DFT results

Calculations on Hf3TiS8 [P2/m] (on the lattice of Hf3ZrS8) with WC yield a harmonic mean of the directional hole effective masses of 0.665 mₑ.

With DFT (PBE), we obtain for Li2ScYS4 [#12] (on the lattice of Li2ScBiS4) a harmonic mean of the directional hole effective masses of 0.920 mₑ.

With r2SCAN meta-GGA, we obtain for Hf2ZrO6 [#139] (at 12 GPa) (remark: doubtful) a harmonic mean of the directional hole effective masses of 0.703 mₑ.

Calculations on LuYAl2O6 [#155] with DFT (PBEsol) yield a harmonic mean of the directional hole effective masses of 0.891 mₑ.

With GFN1-xTB (tight binding), we obtain for HfSi5N8 [#166] a harmonic mean of the directional hole effective masses of 1.025 mₑ.

With DFT (PBE), we obtain for Zn2SnGeO6 [#146] (+1.5% biaxial strain in the (10-10) plane) a harmonic mean of the directional hole effective masses of 2.533 mₑ.

With DFT (PBE), we obtain for Ni2ZrTiO6 [#146] (remark: doubtful) a harmonic mean of the directional hole effective masses of 1.861 mₑ.

Calculations on Zr3Si5C8 [P-4] with DFT-LDA yield a harmonic mean of the directional hole effective masses of 0.677 mₑ.

Calculations on CsKF2 [#123] with r2SCAN+D3(BJ) (remark: doubtful) yield a harmonic mean of the directional hole effective masses of 1.548 mₑ.

Calculations on KScTi2O6 [#38] with DFT (PBE) yield a harmonic mean of the directional hole effective masses of 1.729 mₑ.

With r2SCAN meta-GGA, we obtain for Sc2Ga2AlN5 [#12] a harmonic mean of the directional hole effective masses of 0.595 mₑ.

With DFT (PBEsol), we obtain for InAl2N3 [Cc] (+1.5% biaxial strain in the (010) plane) a harmonic mean of the directional hole effective masses of 0.660 mₑ, an E(ε) − E(0) of 5.274 meV per atom and an average of the two in-plane principal stresses (tension taken as positive) of 4.805 GPa.